Crystal & Space group & System & Functional & Result \\
\hline
BaNiSnGe2 & I4mm, #107 & - & DFT-r2SCAN & cell parameter a 4.622 angstrom; c 10.35 angstrom \\
MgZn5S4Se2 & P3m1, #156 & - & DFT-r2SCAN & cell parameter a 3.897 angstrom; c 19.23 angstrom \\
Ba2AgCuTe2F2 & P-4m2, #115 & - & DFT-r2SCAN & cell parameter a 4.502 angstrom; c 9.511 angstrom \\
AlGaN2 & P3m1, #156 & Si at the Ga position, 1 out of 9 & DFT-r2SCAN & cell parameter a 3.145 angstrom; c 5.097 angstrom; ⟨d⟩ from the doped site to its 4 NNs 1.773 angstrom; volume change per atom -0.025 % \\
Ti3Sn & Pm-3m, #221 & Be at the Sn position, 1 out of 8 & DFT-r2SCAN & cell parameter a 4.125 angstrom; ⟨d⟩ from the doped site to its 12 NNs 2.822 angstrom; volume change per atom -2.143 % \\
Hf3VZn8 & Cm, #8 & - & DFT-PBEsol & cell parameter a 8.749 angstrom; unit-cell parameter b 5.051 angstrom; c 8.767 angstrom \\
monoclinic AlNbO4 & C2/m & Hf substituting for Al, 25% Hf & DFT-r2SCAN & cell parameter a 12.30 angstrom; unit-cell parameter b 3.819 angstrom; c 6.636 angstrom; ⟨d⟩ from the doped site to its 6 NNs 2.065 angstrom; volume change per atom 5.190 % \\
Ir4Ni5 & I4/mmm & - & DFT-r2SCAN & cell parameter a 7.805 angstrom; c 3.621 angstrom \\
LaAg2O4 & I41/a, #88 & - & DFT-r2SCAN & cell parameter a 6.089 angstrom; c 10.41 angstrom \\
yttrium(III) fluoride (YF3) & P-3c1, #165 & La at the Y position, 1 out of 6 & DFT-r2SCAN & cell parameter a 6.846 angstrom; c 7.014 angstrom; ⟨d⟩ from the doped site to its 9 NNs 2.458 angstrom; volume change per atom 3.403 % \\
Ba4Nb2O9 & P63/m & - & DFT-HSE06 & cell parameter a 6.081 angstrom; c 16.51 angstrom \\
Au3InBi2 & C2/m, #12 & - & DFT-PBEsol & cell parameter a 7.715 angstrom; unit-cell parameter b 13.55 angstrom; c 5.517 angstrom \\
CsGaSe2 & C2, #5 & P at the Se position (6-fold site), 1 out of 16 & DFT-PBEsol & cell parameter a 12.79 angstrom; unit-cell parameter b 7.564 angstrom; c 6.251 angstrom; ⟨d⟩ from the doped site to its 2 NNs 2.352 angstrom; volume change per atom -0.451 % \\
Pb2SSe & P4mm, #99 & Au at the Pb position (next to 4 S and 2 Se), 6.25% Au doping & rVV10 & cell parameter a 4.356 angstrom; c 6.092 angstrom; ⟨d⟩ from the doped site to its 6 NNs 3.066 angstrom; volume change per atom -0.174 % \\
Pb4S3Se & P-1, #2 & - & DFT-r2SCAN & cell parameter a 4.261 angstrom; unit-cell parameter b 7.374 angstrom; c 7.381 angstrom \\
Ti3MoSi4 & Pmmm & - & DFT-r2SCAN & cell parameter a 3.519 angstrom; unit-cell parameter b 4.364 angstrom; c 7.508 angstrom; density 5.069 g/cm^3; average nearest-neighbour interatomic distance 2.569 angstrom; Mo–neighbour distance averaged over the 12 closest atoms 2.752 angstrom \\